Simulation summary

| Formula | Case | Method | Remark | Result |
|---|---|---|---|---|
| amorphous In-Zn-O with In:Zn = 2:1 | In atom (bonded to 5 O; 3.85 Å from the defect) at an O vacancy holding two H (charge +2; as one H on metal and a hydroxyl; the missing O was bonded to 1 In and 2 Zn; nearest metals Zn at 1.7 Å, In at 2.1 Å, Zn at 2.5 Å, In at 3.4 Å and In at 3.5 Å) | LAK on r2SCAN geometries | such values missed their lab check, which had only other elements; a learned potential made the glass | ¹¹⁵In NMR quadrupolar coupling parameter C_Q -192 MHz |
| amorphous In-Ga-O with In:Ga = 2:1 | In atom (bonded to 6 O at 2.09 to 2.38 Å), pristine, quenched model 8 | r2SCAN with semicore states | such values missed their lab check, which had only other elements; a learned potential made the glass | ¹¹⁵In NMR quadrupolar coupling parameter C_Q -214 MHz |
| amorphous In-Zn-O with In:Zn = 1:2 | In atom (bonded to 6 O; 3.75 Å from the defect) at an O vacancy holding one H (charge +1; as H on metal; the missing O was bonded to 1 In and 3 Zn; nearest metals Zn at 1.7 Å, Zn at 2.0 Å, Zn at 2.3 Å, In at 2.8 Å and In at 3.1 Å) | LAK on r2SCAN geometries | such values missed their lab check, which had only other elements; a learned potential made the glass; includes a lasting rearrangement of the glass | ¹¹⁵In NMR quadrupolar coupling parameter C_Q -125 MHz |
| amorphous In-Ga-Zn-O (In:Ga:Zn = 2:3:1) | In atom (bonded to 6 O; 3.57 Å from the defect) at interstitial H (charge -1; as H on metal; nearest metals Ga at 1.5 Å, Ga at 2.5 Å, Ga at 2.7 Å, In at 2.9 Å and In at 3.2 Å) | HSE06 on r2SCAN geometries | such values missed their lab check, which had only other elements; a learned potential made the glass; usually not the lowest form at this charge | ¹¹⁵In NMR quadrupolar coupling parameter C_Q -143 MHz |
| amorphous In-Ga-Zn-O (In:Ga:Zn = 1:1:2) | In atom (bonded to 5 O; 3.10 Å from the defect) at interstitial H (charge -1; as H on metal; nearest metals Ga at 1.7 Å, Zn at 2.2 Å, In at 2.2 Å, Zn at 2.8 Å and In at 3.1 Å) | r²SCAN | such values missed their lab check, which had only other elements; a learned potential made the glass; usually not the lowest form at this charge; the sign means little, as η is near 1 | ¹¹⁵In NMR quadrupolar coupling parameter C_Q -196 MHz; electric-field-gradient (EFG) asymmetry η 0.95 |
| amorphous In-Ga-Zn-O (In:Ga:Zn = 5:1:6) | In atom (bonded to 5 O at 2.12 to 2.34 Å), pristine, quenched model 6 | LAK on r2SCAN geometries | such values missed their lab check, which had only other elements; a learned potential made the glass | ¹¹⁵In NMR quadrupolar coupling parameter C_Q 243 MHz |
| amorphous In-Zn-O with In:Zn = 1:1 | In atom (bonded to 5 O at 2.08 to 2.34 Å), pristine, quenched model 7 | LAK on r2SCAN geometries | such values missed their lab check, which had only other elements; a learned potential made the glass | ¹¹⁵In NMR quadrupolar coupling parameter C_Q -175 MHz |
| amorphous In-Ga-Zn-O (In:Ga:Zn = 2:1:3) | In atom (bonded to 6 O; 3.90 Å from the defect) at an O vacancy (charge +2; the missing O was bonded to 1 In and 3 Zn; nearest metals Zn at 1.9 Å, Zn at 2.1 Å, In at 2.5 Å, Zn at 2.6 Å and Zn at 3.1 Å) | HSE06 on r2SCAN geometries | such values missed their lab check, which had only other elements; a learned potential made the glass | ¹¹⁵In NMR quadrupolar coupling parameter C_Q -189 MHz |
| amorphous In-Ga-Zn-O (In:Ga:Zn = 1:3:2) | In atom (bonded to 6 O at 2.05 to 2.48 Å), pristine, quenched model 8 | r2SCAN with semicore states | such values missed their lab check, which had only other elements; a learned potential made the glass | ¹¹⁵In NMR quadrupolar coupling parameter C_Q 266 MHz |
| amorphous In-Zn-O with In:Zn = 5:1 | In atom (bonded to 6 O; 3.34 Å from the defect) at interstitial H (charge -1; as H on metal; nearest metals Zn at 1.8 Å, In at 2.0 Å, In at 3.3 Å, In at 3.3 Å and In at 3.4 Å) | r²SCAN | such values missed their lab check, which had only other elements; a learned potential made the glass; usually not the lowest form at this charge | ¹¹⁵In NMR quadrupolar coupling parameter C_Q -325 MHz; electric-field-gradient (EFG) asymmetry η 0.37 |
| amorphous In-Ga oxide (In:Ga = 3:1) | In atom (bonded to 6 O; 3.93 Å from the defect) at an O vacancy holding one H (charge -1; as H on metal; the missing O was bonded to 4 In; nearest metals In at 1.7 Å, In at 2.3 Å, In at 2.4 Å, In at 2.7 Å and In at 3.2 Å) | HSE06 on r2SCAN geometries | such values missed their lab check, which had only other elements; a learned potential made the glass; it may ionize in a larger cell; metals trap two of the electrons, and in HSE06 such forms are almost never as stable as charge +1 | ¹¹⁵In NMR quadrupolar coupling parameter C_Q -142 MHz |
| amorphous In-Ga-Zn-O (In:Ga:Zn = 3:1:1) | In atom (bonded to 5 O; 3.35 Å from the defect) at interstitial H (charge -1; as H on metal; nearest metals Zn at 1.6 Å, Ga at 1.8 Å, In at 3.1 Å, In at 3.3 Å and In at 3.3 Å) | LAK on r2SCAN geometries | such values missed their lab check, which had only other elements; a learned potential made the glass; usually not the lowest form at this charge | ¹¹⁵In NMR quadrupolar coupling parameter C_Q 223 MHz |